hybrid DFT (HSE06) run on Zn4ZrSnSiGeN8 (P1, No. 1) (remark: doubtful: it includes the strain energy of another functional's geometry) finished: enthalpy of mixing ΔH_mix from the P1 end members Zn4Sn2SiGeN8 and Zn4Zr2SiGeN8 = 0.475 meV/atom